At the rev-vdW-DF2 level, an ordered monolayer of the thiol C11H22S (R-SH → RS* + ½ H2, R = undec-10-enyl) on pristine Ir(111) (remark: this kind of calculation missed its lab check) shows a packing density with the lowest energy per molecule among 3.93, 4.49 and 5.24 of 3.93 molecules/nm². According to r2SCAN+rVV10, AsH3 adsorbate on a fluorinated wurtzite-type ZnO(10-10) slab, 11.9 F atoms/nm² (molecular adsorption, coverage 0.75 nm⁻²) (remark: the surface is metastable, as it has a lower form) has a min. d(As–Zn), adsorbate As to surface Zn of 2.64 Å and a largest Δd(As-H) on adsorption of -0.016 Å. According to HSE06 on r2SCAN+rVV10 geometries, barium-doped tetragonal Hf0.5Zr0.5O2 (space group P42/nmc) with Ba on 3.12% of its cation sites and compensating vacancies on 1.56% of its O sites (in-plane lattice fixed to the polar phase's (001) plane at -1% biaxial strain, most stable orientation of this phase, one Zr16Hf15BaO63 special quasirandom structure) (remark: not checked against measurements; the tetragonal cell is distorted, and is tetragonal only on average) has a HOMO offset relative to the polar Pca2_1 film, with levels aligned at the anions of -0.05 eV and a lowest unoccupied level relative to that of the polar Pca21 film, aligned at the anions of 0.04 eV. According to HSE06 on r2SCAN geometries, an In atom (with a share of the trapped electrons; neighbours O at 2.14, 2.16, 2.24 and 2.30 Å; nearest metal In at 2.91 Å; 1.85 Å from the defect) at an O vacancy with one H 3.4 Å away (charge -1; as H on metal; the missing O was bonded to 2 In, 1 Ga and 1 Zn; the metals nearest to the vacant site are In at 1.9 Å, In at 1.9 Å, In at 2.5 Å, Zn at 2.5 Å and Ga at 3.3 Å) in amorphous mixed oxide of indium, gallium and zinc in the atomic proportions 3:1:1 (remark: such values missed their lab check, which had only other elements; a learned potential made the glass; metals trap two of the electrons, and in HSE06 such forms are almost never as stable as charge +1; the sign means little, as η is near 1) has an indium-115 quadrupolar coupling C_Q of 208 MHz and an EFG asymmetry parameter η of 0.91. At the r2SCAN ΔSCF on r2SCAN+rVV10 geometries level, a C atom (in C8H13HfO; bonded to H, 2 C and Hf; one of 4 alike) of the adsorbed product of the step O-H* + Hf(MeCp)2Me(OMe) → O-Hf(MeCp)Me(OMe)* + MeCpH on α-cristobalite SiO2(101) slab with single (Q3) silanols at a coverage of 4.9 nm⁻² (θ = 0.61 nm⁻²) (remark: not checked against measurements; the product may have lower forms) shows a core-level C 1s binding-energy shift (relative to C bonded to H, 2 C and Hf in gaseous Hf(MeCp)2Me(OMe), a mean over 4 such atoms) of 0.29 eV, an initial-state part of the C 1s shift (relative to C bonded to H, 2 C and Hf in gaseous Hf(MeCp)2Me(OMe), a mean over 4 such atoms) of 0.72 eV and a final-state (screening) part of the C 1s shift (relative to C bonded to H, 2 C and Hf in gaseous Hf(MeCp)2Me(OMe), a mean over 4 such atoms) of -0.43 eV. At the PBEsol on r2SCAN geometries level, Hf migration by the vacancy mechanism in Nb2N (P-31m) (on Nb's site, paired with a vacancy of Nb) (remark: not checked against measurements) shows an impurity–vacancy binding energy (positive if attractive) of 0.01 eV. According to HSE06 ΔSCF, an O atom (bonded to 2 Ge at 1.77 Å with an angle of 125°; 3.9 Å from the defect's centre; 5.0 Å into the amorphous GeO2 from the interface) at a Ge dangling bond (backed by three O) (charge 0; spin moment 1 μB; 3.6 Å into the amorphous GeO2 from the interface) in a stack of GeO2/Ge(001) interface (remark: atoms' shifts narrowly missed their lab check; one small model of the interface; the mean of any spin-split line) has a ΔBE(O 1s) vs. the interior mean of defect-free amorphous GeO2 of 0.00 eV. According to r2SCAN on r2SCAN+rVV10 geometries, a surface Ti atom (bonded to 5 O, and to O of the adsorbate; 0.7 Å below the adsorbate-free surface's top heavy atom) beside intact adsorbed EtCOOH on pristine (101) facet of anatase TiO2 (θ = 0.86 nm⁻²) has a net Bader charge of the titanium atom in the ground state of 2.32 e and a final-state partial charge on Ti from Bader analysis, including the charge of the core hole of 2.12 e. According to r2SCAN+rVV10, the reaction O-H* + MoO2Cl2 → O-MoO2Cl* + HCl (first ligand exchange) on hydroxylated m-HfO2(-111) with 2.3 terminal OH, 2.3 bridging OH and 2.3 H2O per nm² (1.31 nm² supercell) (remark: other bonds change too; the saddle covers only part of the step; so low a frequency is only rough) has a lower limit on ν_i of the TS imaginary mode of 75 cm⁻¹. According to HSEsol, Ca on Ga's site next to interstitial Li in beta-Ga2O3 (C2/m) (in its lowest form at each charge) (remark: not checked against measurements) has a charge-state +1 relaxation volume, Fermi level pinned to the valence band edge of 16.4 Å^3 and a relaxation volume (charge state +1, electron reservoir at the CBM) of 23.5 Å^3. According to DD-r2SCAN, a nearest-neighbor Mg_Al–N_O pair in rhombohedral LaAlO3 (No. 167) (most stable configuration of each charge state) (remark: not checked against measurements) has a (4+/3+) thermodynamic transition level above the valence band edge of 0.37 eV. At the r2SCAN on HSE06 geometries level, a nearest-neighbor Mg_Al–Zr_Al pair in α-Al2O3 (charge +1, spin 1/2, about C1 symmetry, nucleus: O with 4 Al at 1.89 to 2.07 Å, 2.37 Å from the atom with the most spin) (remark: in a test radical the isotropic part was over 25% off the all-electron value) shows a ¹⁷O isotropic hyperfine coupling constant of -47.4 MHz and a uniaxial hyperfine constant b of the oxygen-17 nucleus (A∥ = a + 2b) of -48.1 MHz. According to DD-PBE0 on HSE06 geometries, Mg on B's site next to interstitial H in h-BN (P63/mmc) (at the measured lattice, charge +1, spin 1/2, about C1 symmetry, nucleus: N with 2 B at 1.41 to 1.42 Å and 1 Mg at 1.96 Å, 2.69 Å from the atom with the most spin) has an isotropic part of the nitrogen-14 hyperfine tensor of 28.7 MHz, a ¹⁴N anisotropic hyperfine constant b (A∥ = a + 2b) of 11.2 MHz, a ¹⁴N quadrupole coupling constant e²qQ/h of -1.17 MHz and a ∫(ρ↑ − ρ↓) dV over the atom's Voronoi cell of 0.209 electrons. According to LAK on r2SCAN geometries, an In atom (bonded to 5 O; 3.42 Å from the defect) at interstitial H (charge +1; as a hydroxyl; nearest metals Ga at 2.3 Å, Ga at 2.6 Å, In at 2.7 Å, Zn at 3.2 Å and In at 3.2 Å) in amorphous mixed oxide of indium, gallium and zinc in the atomic proportions 4:1:1 (remark: such values missed their lab check, which had only other elements; a learned potential made the glass) has an indium-115 quadrupolar coupling C_Q of 271 MHz. At the BEEF-vdW on rev-vdW-DF2 geometries level, an ordered monolayer of the aminosilane C15H35NSi (O-H* + R-SiMe2(NMe2) → O-SiMe2R* + HNMe2, R = undecyl) on 4H-SiC(0001), with one OH on each top Si atom (remark: this kind of calculation missed its lab check; on the hexagonally stacked one of this polytype's two terraces; at one density or more, the reference surface relaxed to a lower form) shows a packing density with the lowest energy per molecule among 2.04, 2.44 and 3.05 of 2.04 molecules/nm². According to RPBE on rescaled rev-vdW-DF2 geometries, the outward F diffusion step at the Ti5Si3(0001) surface terminated by Si and Ti (subsurface (up to 2.15 Å deep) → surface, most stable site of each, for the weakest-bound F at 10.4 atoms/nm² (5/cell), others still adsorbed) (remark: not checked against measurements) has an effective barrier for the overall process, ZPE not included of 2.00 eV. At the r2SCAN-D4/SMD//B3LYP-D4 level, Ge–Si bond oxidation by aqueous H2O2/HF in the GeH(SiH3)2-SiH3 cluster model of SiGe (alternative pathway (not the lowest found), one-step oxidation, +3 explicit H2O, 1 M etchant preassociated) (remark: this method missed its lab check; ωB97M-V's barriers for Ge and SiGe are far above those from measured etch rates) shows a ΔG‡ at 25 °C (maximum rise in G from the reactants or any prior minimum) of 84.5 kJ mol⁻¹. At the r2SCAN ΔSCF level, a nearest-neighbor Hf_Al–Hf_Al pair in wurtzite AlN (No. 186) (charge -2, atom: Hf with 5 N at 2.04 to 2.86 Å, part of the defect) (remark: such values missed their lab check, which had only other elements; the frozen core may make Hf's shifts 10 to 20% too large) shows a Hf 4f binding energy minus that of hafnium substituting for aluminum in charge state +1 of -3.99 eV, a Hf 4f BE shift due to initial-state effects, relative to the Hf-on-Al defect at q = +1 of -3.33 eV and a core-hole screening contribution to the Hf 4f binding-energy shift with respect to substitutional Hf_Al with charge +1 of -0.66 eV. At the HSE06 level, the B_S defect in CdI2-type HfS2 (each chemical potential set to the energy per atom of the pure element) (remark: not converged with the cell's size; an unsure finite-size correction; not checked against measurements) shows a defect formation energy ΔH_D,q (q = +5, E_F = E_V) of 0.12 eV. According to G0W0@ωB97X-D3(BJ)//ωB97X-D3(BJ), gaseous SiClBr (name: bromochlorosilylene) (remark: not checked against measurements) has a binding energy of occupied level 7, counted from the highest, with levels of like energy grouped of 24.3 eV and a binding energy of occupied level 8, counted from the highest, with levels of like energy grouped of 25.8 eV. According to r2SCAN, a Zn atom (bonded to 3 O; to 4 O without the defect; 2.75 Å from the defect) at interstitial H (charge -1; as a hydroxyl; nearest metals In at 2.4 Å, In at 2.6 Å, Zn at 2.7 Å, Zn at 2.7 Å and In at 2.8 Å) in amorphous In-Zn-O with In:Zn = 2:1 (remark: such values missed their lab check; a learned potential made the glass; it may ionize in a larger cell; metals trap two of the electrons, and in HSE06 such forms are almost never as stable as charge +1) has a ⁶⁷Zn NQCC (C_Q) of 31.8 MHz and an EFG asymmetry parameter η of 0.71. At the r2SCAN+rVV10 level, one CH4 molecule in vitreous TiSi2O6 (at one cell's bottleneck, in a ring of 3 Ti, 4 Si and 7 O atoms, centred 2.17 Å from the nearest atom of the undisturbed glass, closest contact H to O 2.09 Å, at the transition state) (remark: a learned potential made the glass) shows an ω_harm of the guest (highest mode, fixed host) of 3320 cm⁻¹, a 2nd highest harmonic eigenfrequency of the guest with the glass immobilised of 3250 cm⁻¹, a harmonic vibrational frequency of the guest's 3rd highest mode with the glass atoms frozen of 3200 cm⁻¹, a 4th highest harmonic vibrational wavenumber of the guest in the rigid glass of 3090 cm⁻¹, a 5th highest harmonic vibrational wavenumber of the guest in the rigid glass of 1580 cm⁻¹ and a 6th highest harmonic vibrational wavenumber of the guest in the rigid glass of 1570 cm⁻¹. At the transition-state theory on RPBE with PBEsol's prefactor level, a single Hf adatom at an A step (with a square microfacet) of Pd(111) (remark: the same calculation in r2SCAN+rVV10 missed its lab check on barriers; the adatom is metastable, as it's lower once it enters or rearranges the surface; the slab's magnetism may be an artefact) shows a hopping rate per path for step descent at 25 °C of 2.1e-10 s⁻¹, a hopping rate per path for step descent at 100 °C of 5.5e-06 s⁻¹, a hopping rate per path for step descent at 250 °C of 0.59 s⁻¹ and a hopping rate per path for step descent at 400 °C of 360 s⁻¹. At the r2SCAN level, an O atom (bonded to 1 In and 3 Zn; 3.26 Å from the defect) at an O vacancy with one H 2.1 Å away (charge -1; as H on metal; the missing O was bonded to 2 In and 2 Zn; the metals nearest to the vacant site are In at 1.4 Å, Zn at 2.2 Å, Zn at 2.6 Å, Zn at 2.7 Å and In at 2.7 Å) in amorphous In-Ga-Zn oxide (In:Ga:Zn = 5:1:6) (remark: such values missed their lab check; a learned potential made the glass; the structure isn't a minimum in HSE06; it may ionize in a larger cell; metals trap two of the electrons, and in HSE06 such forms are almost never as stable as charge +1) shows a ¹⁷O C_Q of 3.03 MHz and an EFG asymmetry parameter η of 0.36.